Calculated properties

Crystal & Symmetry & System & Method & Remark & Result \\
\hline
ordered Ta$_{0.25}$Nb$_{0.75}$S$_2$ & R3m & - & r2SCAN meta-GGA & - & density of states within about 0.4 eV of the Fermi level 0.606 states/eV per atom \\
GaCl & C2/m & - & r²SCAN+D3(BJ) & - & lowest optical phonon at the zone centre (negative if imaginary) 60.82 cm⁻¹ \\
La-Ti-Ni compound LaTi$_2$Ni & P4/mmm & - & r2SCAN meta-GGA & doubtful & mean Fermi velocity 2.301 10⁵ m/s \\
In5AlP4Sb2 & P3m1 & -1.5% uniaxial strain along [1-100] & r²SCAN+D3(BJ)-ATM+SOC & - & energy relative to the unstrained cell 1.501 meV/atom; uniaxial stress, positive in tension -1.174 GPa \\
Nb-Zr-Cu compound NbZrCu$_2$ & P4mm & - & DFT-LDA & - & formation energy 0.02 eV/atom \\
Ga$_3$P$_2$As & C222 & - & DFT (PBEsol) & - & volume 20.9 Å³/atom \\
SnGeSc2S5 & R3m & - & rVV10 & - & volume 23.2 Å³/atom \\
BaScLiSSe2 & Cmcm & - & GW (G₀W₀@r²SCAN) & - & calculated band gap 2.56 eV \\
RbLi2PBr6 & R-3 & - & DFT (PBEsol) & - & formation energy -1.22 eV/atom \\
La3RhZn2 & P4/mmm & - & SG4 & - & volume 24.1 Å³/atom \\
Ti$_3$VC$_2$N$_2$ & P4mm & - & SCAN & - & volume 9.5 Å³/atom \\
fluorite-type PtAl2 & Fm-3m & -2.4% uniaxial strain along [111] & rVV10+SOC & - & density of states within about 0.2 eV of the Fermi level 0.408 states/eV per atom; mean Fermi velocity 9.181 10⁵ m/s; energy relative to the unstrained cell 3.763 meV/atom; uniaxial stress, positive in tension -2.790 GPa \\
Pb$_7$S$_2$Se$_2$Te$_3$ & C2/m & - & optPBE-vdW & - & formation energy -0.54 eV/atom \\
InGa & P4/mmm & on the lattice of InSn & HSE06 hybrid DFT & - & density of states within about 0.2 eV of the Fermi level 0.406 states/eV per atom \\
VOCl2Br & C2/m & on the lattice of TaOCl2Br & rVV10 & without LO-TO splitting & highest zone-center phonon frequency 424 cm-1 \\
W$_5$MoN$_6$ (tungsten molybdenum nitride) & P$\bar{6}$2m & - & HSE06 hybrid DFT & doubtful: it includes the strain energy of another functional's geometry & formation energy -0.10 eV/atom \\
YO$_2$ (yttrium oxide) & Immm & - & TASK & - & calculated band gap 4.50 eV \\
InVO$_4$-V & - & (001) plane strained biaxially by -3% & DD-RSH-CAM & - & calculated band gap 3.93 eV \\
Nb-Pt compound NbPt$_4$ & I4/m & - & HSEsol+SOC & - & calculated band gap 0.00 eV \\
Na$_2$TlPS$_4$ & I$\bar{4}$2m & - & GW (G₀W₀@r²SCAN) & - & calculated band gap 4.17 eV \\
CsRbKIrBr6 & F-43m & - & AM05 & - & mean electron effective mass 0.60 m_e \\
chalcopyrite AgGaS$_2$ & I$\bar{4}$2d & uniaxial strain ∥ [001]: +1.5% & N12 & - & energy relative to the unstrained cell 0.456 meV/atom; uniaxial stress, positive in tension 0.581 GPa \\
PdF$_3$ (palladium fluoride) & R$\bar{3}$c & under +5.4% shear between [1$\bar{1}$00] and [11$\bar{2}$0] & TASK & - & density of states within about 0.2 eV of the Fermi level 0.561 states/eV per atom \\
CsYBiH (cesium yttrium bismuth hydride) & P3m1 & - & r²SCAN+D3(BJ)-ATM & without LO-TO splitting & highest zone-center phonon frequency 1269 cm-1 \\